## CaScHf2N4 (R-3m), (01-18)-oriented surface
DFT (r2SCAN) results
work function: 1.90 eV

## YAu3 (Cmcm), (112)-oriented surface
DFT (r2SCAN) results
work function: 4.00 eV

## Hf4Ir2Pd2Sn2SbAs (C2), (101)-oriented surface
DFT (r2SCAN) results
work function: 4.16 eV

## NbPtAl (Cmcm), (110)-oriented surface
DFT (r2SCAN) results
work function: 4.50 eV

## FeCoP2 (P21/m), (011)-oriented surface, nonmagnetic calculation
DFT (r2SCAN) results
work function: 5.33 eV

## Hf3TaWSi3N (P-31m), (11-20) surface
DFT (r2SCAN) results
work function: 4.44 eV

## Zr3P (P42/n), (120)-oriented surface
DFT (r2SCAN) results
work function: 3.50 eV

## Os2TaAl (Fm-3m), (110)-oriented surface
r²SCAN+rVV10 results
work function: 4.87 eV

## ordered Ni2Ge0.5Si0.5 (P21/m), (013)-oriented surface, nonmagnetic calculation
DFT (r2SCAN) results
work function: 5.01 eV

## FeGa (P4/mmm), (101)-oriented surface
DFT (r2SCAN) results
work function: 4.62 eV

## Cu3Al (Pmmn), (021)-oriented surface
DFT (r2SCAN) results
work function: 4.71 eV

## ZrAs3 (Pnma), (001) surface
r²SCAN+D4 results
work function: 5.12 eV

## VGaAl2 (I4/mmm), (112)-oriented surface
r²SCAN+rVV10 results
work function: 4.35 eV

## Pt3Ga3Ge4 (Im-3m), (111)-oriented surface
DFT (r2SCAN) results
work function: 4.43 eV

## V2WRe4Al (I4/mmm), (112)-oriented surface
DFT (r2SCAN) results
work function: 4.27 eV

## Ta3Re4Al (I4/mmm), (116)-oriented surface
DFT (PBEsol) results
work function: 4.52 eV